First-principles data

1. monoclinic Na3Tl2Br5 [No. 12], (100) surface, thickness t = 6.3 Å: HSE03+SOC IP 6.69 eV
2. orthorhombic Pb2SnS3 [No. 71], (001) surface, thickness t = 18.6 Å: TASK IP 3.46 eV
3. rhombohedral KRhSe2 [No. 160], (11-20) surface, thickness t = 5.7 Å: HSE06 IP 3.92 eV
4. monoclinic Mo5S7SeTe2 [No. 8], sheet, 1-layer-thick film: rVV10 (remark: doubtful) IP 5.61 eV